formula	case	method	remark	result
hydroxylated monoclinic HfO2(-111), with 2.3 terminal OH, 2.3 bridging OH and 2.3 H2O per nm²	N atom (bonded to 2 C and Hf; one of 3 alike) of intact adsorbed Hf(NEtMe)4, coverage 0.76 per nm²	r2SCAN ΔSCF on r2SCAN+rVV10 geometries	its lab check passed, but had no case like this; at best metastable, as a reacted form is lower; a bond of the surface opens	BE(N 1s) relative to E_vac of the surface prior to adsorption (single-line experimental calibration) 402.12 eV
bare (10-10) β-Si3N4	surface N atom (bonded to H and 2 Si; donating an H bond to N; level with the adsorbate-free surface's top heavy atom) beside reacted Hf(NMe2)4 (split into C6H17HfN3 (on N and Si), H (on N) and C2H6N (on Si)), coverage 0.76 per nm²	r2SCAN ΔSCF on r2SCAN+rVV10 geometries	its lab check passed, but had no case like this; other products may be lower	BE(N 1s) relative to E_vac of the surface prior to adsorption (single-line experimental calibration) 403.31 eV; nitrogen 1s core-electron binding energy shift (ΔCEBE) from the same level in the substrate -0.20 eV; initial-state N 1s chemical shift referenced to the substrate signal -0.47 eV; ΔBE_final(N 1s) vs. substrate peak 0.27 eV
AlN(10-10) with one NH2 adsorbed at each top-layer Al site and one H at each top-layer N site	surface N atom (bonded to H and Al, and to Ta of the adsorbate; accepting an H bond from N, donating an H bond to N; level with the adsorbate-free surface's top heavy atom) beside the adsorbed product of the step N-H* + N-Ta(NH2)4* → (N)2Ta(NH2)3* + NH3 (earlier: TaCl5 binds at N-H and loses Cl as HCl, then NH3 replaces the grafted group's Cl with NH2, releasing HCl (four times)), coverage 1.08 per nm²	PBEsol ΔSCF on r2SCAN+rVV10 geometries	its lab check passed, but had no case like this; one NH2 had gained or lost an atom beforehand, which the equation doesn't show; the product may have lower forms	BE(N 1s) relative to E_vac of the surface prior to adsorption (single-line experimental calibration) 400.76 eV; nitrogen 1s core-electron binding energy shift (ΔCEBE) from the same level in the substrate -0.18 eV
(OH + H)/Ge(100)-(2×1) (one pair per dimer, all OH on one side of the row)	N atom (in C4H13N2Si; bonded to 2 C and Si; accepting an H bond from O) of the adsorbed product of the step O-H* + SiH(NMe2)3 → O-SiH(NMe2)2* + HNMe2, coverage 0.78 per nm²	r2SCAN ΔSCF on r2SCAN+rVV10 geometries	its lab check passed, but had no case like this; the product may have lower forms	BE(N 1s) relative to E_vac of the surface prior to adsorption (single-line experimental calibration) 403.48 eV
clean (100)-oriented TiN surface	surface N atom (bonded to 5 Ti, and to Si of the adsorbate; level with the adsorbate-free surface's top heavy atom) beside the adsorbed product of the step SiH3* → SiH2* + H* (earlier: SiH3(NiPr2) dissociates at its bond to NiPr2), coverage 0.86 per nm²	RPBE ΔSCF on r2SCAN+rVV10 geometries	its lab check passed, but had no case like this; the product may have lower forms	binding energy of the N 1s photoemission line (zero at the Fermi level, calibrated using one measured line) 397.48 eV; nitrogen 1s core-electron binding energy shift (ΔCEBE) from the same level in the substrate 0.26 eV